Calculated properties

Calculations on In2PbP2 (Cmcm) (-0.8% uniaxial strain along [100]) with PET-OMat-S (machine-learned potential) yield a volume per atom of 25.7 Å³ per atom.